HSE06 predicts that InSc2N3(001) surface (P4/nmm) (slab thickness = 13.6 Å) has a mean nearest-neighbour (NN) spacing of 2.244 Å, an extent of the slab's atomic coordinates along the surface normal of 11.31 Å and a shortest nearest-neighbor distance of 2.217 Å. HSE06 predicts that a S-for-O substitution (next to 2 Ga and 1 Ge) in alpha-Ga4GeO8 (C2/m) (S doping level: 12.5%) has a calculated largest Eg near the Fermi energy of 0.934 eV and a calculated highest occupied to lowest unoccupied eigenvalue gap of 0.934 eV. HSE06 predicts that a neutral Ga vacancy (site 2 of 2) in Ga2CdSe2Te2 (P1) (35-atom supercell) has a calculated highest occupied to lowest unoccupied eigenvalue gap of 0.630 eV, a net magnetic moment of the simulation cell (spin only) of 1 μB and a highest spin magnetic moment among all atomic sites of 0.351 μB. LDA predicts that Zn8Mg2Se2TeS7 (Pm) (remark: doubtful: it includes the strain energy of another functional's geometry) has a mixing energy relative to MgZn4SeTe4 and MgZn4SeS4 in the R3m structure of 9.347 meV atom⁻¹. r2SCAN predicts that Pt2YCa (P4/mmm) has an electronic density of states near the Fermi level (within about 0.4 eV) of 0.406 states/eV per atom. PBEsol predicts that Cr2V5Ta (I4/mmm) has a bulk modulus B0 of 213 GPa. HSE06+D3(BJ) gives PtSnZrSe6 (P3m1) a calculated largest Eg near the Fermi energy of 0.466 eV and a calculated highest occupied to lowest unoccupied eigenvalue gap of 0.466 eV. MS2 predicts that CdMgS2(010) surface (Pmmn) (slab thickness = 7.9 Å) has a valence band maximum below the vacuum level of 5.46 eV. r2SCAN+rVV10 gives a Ga-for-Fe substitution in FeLa2LiO6 (R-3) (sublattice concentration 1/4) (remark: not the ground state) a substitution energy of 2.52 eV. HSE06 gives Ir16NiPt (C2/m) an electronic density of states near the Fermi level (within about 0.4 eV) of 0.771 states/eV per atom and a mixing energy relative to Ir8Pt and Ir8Ni in the I4/mmm structure of 0.079 meV atom⁻¹. HSE06 predicts that the (10-10) surface of Ag2V3S6Te (P-62m) (4.7 Å film) has a calculated energy gap of 0.00 eV. PBEsol predicts that Li2NbO3 (C2/m) has an E_f of -2.41 eV per atom. r2SCAN predicts that Sb substituting for Sn in Ag2FeSnSe4 (Pmn21) (1 in 4) has an a-axis lattice constant of 8.253 Å, a length of lattice vector b of 7.379 Å, a unit-cell edge length c of 6.948 Å, a ⟨d⟩ from the doped site to its 4 NNs of 2.692 Å and an atomic volume change ΔΩ/Ω0 of 0.517 %. DD-RSH-CAM gives a Ru-for-Si substitution in zircon (ZrSiO4) (sublattice concentration 1/8) (remark: doubtful) a calculated largest Eg near the Fermi energy of 3.890 eV. Experimentally, undoped ZrSiO4 (body-centred tetragonal, I41/amd) has a band gap of 6.5 eV (approximate experimental value). vdW-DF2 predicts that a neutral Bi-on-Cu antisite in CuSnBi (F-43m) (24-atom cell, from the pure elements) has an energy of formation of 0.61 eV. r2SCAN gives Al substituting for Sn in Au7AgIn2Sn2 (C2/m) (1 in 4) an a-axis lattice constant of 5.558 Å, a length of lattice vector b of 5.558 Å, a unit-cell edge length c of 17.39 Å, a ⟨d⟩ from the doped site to its 5 NNs of 2.790 Å and an atomic volume change ΔΩ/Ω0 of -1.308 %. evGW0@PBEsol gives P substituting for N (next to 2 Ge and 2 Si) in SnGe2Si3N8 (Imm2) (1 in 16) a calculated largest Eg near the Fermi energy of 1.654 eV and a calculated highest occupied to lowest unoccupied eigenvalue gap of 1.654 eV. HSE06 gives Al4Cu3PtLa2 (P-4m2) an electronic density of states near the Fermi level (within about 0.4 eV) of 0.532 states/eV per atom. HSE06 gives a neutral Zr-on-vanadium antisite defect in Rh6VZr (P4/mmm) (32-atom supercell) an electronic density of states near the Fermi level (within about 0.4 eV) of 0.512 states/eV per atom. r2SCAN+SOC gives ThBrCl (P21/m) (remark: doubtful: it includes the strain energy of another functional's geometry) an E_f of -1.91 eV per atom. r2SCAN gives a Se-for-P substitution in Al3GaPSb3 (Amm2) (Se doping level: 16.7%) an a-axis lattice constant of 4.266 Å, a length of lattice vector b of 8.483 Å, a unit-cell edge length c of 11.98 Å, a ⟨d⟩ from the doped site to its 4 NNs of 2.642 Å and an atomic volume change ΔΩ/Ω0 of 0.903 %. PBEsol gives Ga2Co2Y(100) surface (P4/nmm) (slab thickness = 4.0 Å) an E_vac − EF of 3.63 eV. PBEsol gives the (001) surface of rock-salt CrN (Fm-3m) (4.1 Å film) (remark: not the ground state; doubtful) a magnetization M of 0.65 μB per atom. HSE06+D3(BJ) gives an ultrathin sheet of MoTaS4 (Pc) (2 layers thick) an E_vac − EF of 6.26 eV.